Computed values

According to LDA on r2SCAN+rVV10 geometries, a free-standing (001) film of 6 cation layers cut from polar orthorhombic (Pca21) Hf0.5Zr0.5O2 (polar axis c, Hf and Zr in alternate planes, with 1 HF taken up on each face per 26 Å² cell, faces named by its polarization as cut) (remark: not checked against measurements; the film left that phase as it relaxed, and what it became depends on the search; sensitive to the arrangement of H) has an E_vac(P+ face) − E_vac(P− face) of -0.33 eV.